First-principles data

Li₂Mg (No. 63)
functional: PW91
electronic density of states near the Fermi level (within about 0.2 eV): 0.486 states/eV per atom

AlMo₂Ru (No. 225)
functional: r²SCAN
electronic density of states near the Fermi level (within about 0.2 eV): 1.208 states/eV per atom
Fermi velocity averaged over the Fermi surface: 3.467 10⁵ m/s

N₄Nb₂TiZr (No. 12), under uniaxial strain of +1% in the [100] direction
functional: GGA-PBE
electronic density of states near the Fermi level (within about 0.2 eV): 0.357 states/eV per atom
E_strain: 1.098 meV/atom
uniaxial normal stress (compression negative): 3.208 GPa

CaSc2NbO6 (R32)
functional: vdW-DF-cx
electronic density of states near the Fermi level (within about 0.2 eV): 0.436 states/eV per atom

HfNb2VC4 (R3m), +1% biaxial strain in the (0001) plane
functional: AM05
electronic density of states near the Fermi level (within about 0.2 eV): 0.427 states/eV per atom

C₂TaTi (No. 166), lattice parameters set to ZrTaC₂ values
functional: GGA-PBEsol
electronic density of states near the Fermi level (within about 0.2 eV): 0.337 states/eV per atom
Fermi velocity averaged over the Fermi surface: 6.136 10⁵ m/s

B2 AlRu
functional: GGA-PBE
electronic density of states near the Fermi level (within about 0.2 eV): 0.806 states/eV per atom
Fermi velocity averaged over the Fermi surface: 5.484 10⁵ m/s

BrNV (No. 65), at 6 GPa
functional: GGA-PBEsol
electronic density of states near the Fermi level (within about 0.2 eV): 0.468 states/eV per atom
near-EF spin polarization: 53.84 %
largest on-site spin moment: 0.858 μB

N₅NbTi₄ (No. 12), biaxial ε∥ = +1%, (010) plane
functional: LAK
electronic density of states near the Fermi level (within about 0.2 eV): 0.418 states/eV per atom

PbGe (F-43m)
functional: DFT-LDA
electronic density of states near the Fermi level (within about 0.2 eV): 0.166 states/eV per atom
Fermi velocity averaged over the Fermi surface: 8.398 10⁵ m/s

rock-salt HfN
functional: r²SCAN
electronic density of states near the Fermi level (within about 0.2 eV): 0.295 states/eV per atom
Fermi velocity averaged over the Fermi surface: 11.21 10⁵ m/s
GH: 168.8 GPa
E_Hill: 424.7 GPa
C11: 630.5 GPa
C12: 123.5 GPa
measured: shear modulus 174 GPa (rock salt), Young's modulus 530 GPa (fcc), C11 679 GPa (rock salt), C12 119 GPa (rock salt)

CoO₄V (No. 65)
functional: DFT-LDA
electronic density of states near the Fermi level (within about 0.2 eV): 0.494 states/eV per atom

C₂CrNb (No. 187)
functional: AM05
electronic density of states near the Fermi level (within about 0.2 eV): 0.582 states/eV per atom
Fermi velocity averaged over the Fermi surface: 3.005 10⁵ m/s

Ge₂Si₂TiZr (No. 5)
functional: GGA-PBEsol
electronic density of states near the Fermi level (within about 0.2 eV): 0.351 states/eV per atom

Ag₃Mn (No. 65)
functional: GGA-PBEsol
remark: not the ground state
electronic density of states near the Fermi level (within about 0.2 eV): 0.490 states/eV per atom
Fermi velocity averaged over the Fermi surface: 5.172 10⁵ m/s
near-EF spin polarization: -41.36 %
largest on-site spin moment: 3.839 μB

Cu₃P₄Sb₂ (No. 215)
functional: GGA-PBE
electronic density of states near the Fermi level (within about 0.2 eV): 0.518 states/eV per atom

CuO₂Sn (No. 74)
functional: DFT-LDA
remark: not the ground state
electronic density of states near the Fermi level (within about 0.2 eV): 0.507 states/eV per atom
largest on-site spin moment: 0.000 μB

C₂Ge₂Si₃Sn (No. 6)
functional: GFN1-xTB (tight binding)
electronic density of states near the Fermi level (within about 0.2 eV): 0.036 states/eV per atom

As₂CdSi (No. 160), biaxial ε∥ = -2.4%, (0001) plane
functional: GGA-PBE
electronic density of states near the Fermi level (within about 0.2 eV): 0.317 states/eV per atom

Nb₄Te₃ (No. 166), lattice parameters set to Bi₄Te₃ values
functional: DFT-LDA
remark: doubtful
electronic density of states near the Fermi level (within about 0.2 eV): 0.786 states/eV per atom

Cu₃Ir (No. 65), lattice parameters set to CoCu₃ values
functional: GGA-PBE
electronic density of states near the Fermi level (within about 0.2 eV): 0.616 states/eV per atom
Fermi velocity averaged over the Fermi surface: 4.170 10⁵ m/s

Au (Im-3m)
functional: r²SCAN
electronic density of states near the Fermi level (within about 0.2 eV): 0.273 states/eV per atom
Fermi velocity averaged over the Fermi surface: 14.65 10⁵ m/s

Si2CGe (P-4m2), -3% uniaxial strain along [100]
functional: GFN1-xTB (tight binding)
electronic density of states near the Fermi level (within about 0.2 eV): 0.137 states/eV per atom
E_strain: 8.027 meV/atom
uniaxial normal stress (compression negative): -5.188 GPa

AgAlCu (No. 107), at 16 GPa
functional: PBE+rVV10L
electronic density of states near the Fermi level (within about 0.2 eV): 0.210 states/eV per atom
Fermi velocity averaged over the Fermi surface: 11.11 10⁵ m/s

La2AuPb3Si3 (Amm2), at 1 GPa
functional: GGA-PBEsol
electronic density of states near the Fermi level (within about 0.2 eV): 0.575 states/eV per atom

B₂CoFe₃ (No. 42), under uniaxial strain of +2.4% in the [010] direction
functional: PBE+rVV10L
electronic density of states near the Fermi level (within about 0.2 eV): 0.771 states/eV per atom
near-EF spin polarization: -21.23 %
largest on-site spin moment: 2.054 μB

MnCuF4 (Cmmm), on the lattice of MnFeF4
functional: RPBE
electronic density of states near the Fermi level (within about 0.2 eV): 0.436 states/eV per atom
near-EF spin polarization: 100 %
largest on-site spin moment: 3.748 μB

Ge₃Si₃Sn₂ (No. 8)
functional: optB88-vdW
electronic density of states near the Fermi level (within about 0.2 eV): 0.046 states/eV per atom

hcp Pt
functional: WC
electronic density of states near the Fermi level (within about 0.2 eV): 1.721 states/eV per atom
Fermi velocity averaged over the Fermi surface: 3.563 10⁵ m/s

MnO₆Sr₂Ti (No. 123), lattice parameters set to Ca₂TiMnO₆ values
functional: GGA-PBEsol
remark: doubtful
electronic density of states near the Fermi level (within about 0.2 eV): 0.072 states/eV per atom
near-EF spin polarization: 97.86 %

Ge₅Sn₃ (No. 8), under +4.5% shear between [010] and [100]
functional: GGA-PBE
electronic density of states near the Fermi level (within about 0.2 eV): 0.178 states/eV per atom
E_strain: 3.953 meV/atom
shear stress τ: 1.001 GPa

O₆RuSr₂Ta (No. 123)
functional: r²SCAN
electronic density of states near the Fermi level (within about 0.2 eV): 0.187 states/eV per atom
near-EF spin polarization: -81.39 %
largest on-site spin moment: 0.819 μB